Calculated properties

PBEsol ΔSCF on r2SCAN+rVV10 geometries run on β-Si3N4(0001) with 6.0 NH2 and 6.0 NH per nm², surface N atom (bonded to 2 H and Si, and to Al of the adsorbate; donating an H bond to N; level with the adsorbate-free surface's top heavy atom) beside intact adsorbed AlEt3, coverage 0.67 per nm² (remark: its lab check passed, but had no case like this) finished: N 1s core ionization energy (relative to the vacuum level of the surface with no adsorbate, calibrated using one experimental peak) = 402.61 eV, N 1s CLS relative to the substrate component = 2.06 eV
r2SCAN ΔSCF on r2SCAN+rVV10 geometries run on α-cristobalite SiO2(101) with 4.9 single silanols per nm², N atom (in a molecule with no bond to the surface; bonded to 2 C and Si; accepting an H bond from O) of intact adsorbed trimethyl(pyrrolidino)silane, coverage 0.61 per nm² (remark: its lab check passed, but had no case like this) finished: N 1s core ionization energy (relative to the vacuum level of the surface with no adsorbate, calibrated using one experimental peak) = 404.11 eV